- Zn2Ge2AsP3 (C2, no. 5), temperature: 300, carriers: electrons, doping: 19: r²SCAN mobility of electrons at 300 K by AMSET along the second-best axis 672 cm²/(V s), share of polar phonons in the pure crystal's scattering of electrons at 300 K 79 %, rate at which polar phonons scatter electrons in the pure crystal at 300 K 5.8 per ps, mobility with 10¹⁹ electrons per cm³ at 300 K by AMSET 232 cm²/(V s), conductivity with 10¹⁹ electrons per cm³ at 300 K by AMSET 371 S/cm, peak power factor with electrons at 300 K by AMSET along the best axis 59.2 μW/(cm K²)
- CuZn2AlS4 (I-42m), temperature: 300, carriers: electrons, doping: 19: r²SCAN mobility of electrons at 300 K by AMSET along the second-best axis 301 cm²/(V s), share of polar phonons in the pure crystal's scattering of electrons at 300 K 92 %, rate at which polar phonons scatter electrons in the pure crystal at 300 K 23.1 per ps, mobility with 10¹⁹ electrons per cm³ at 300 K by AMSET 196 cm²/(V s), conductivity with 10¹⁹ electrons per cm³ at 300 K by AMSET 315 S/cm, peak power factor with electrons at 300 K by AMSET along the best axis 5.7 μW/(cm K²)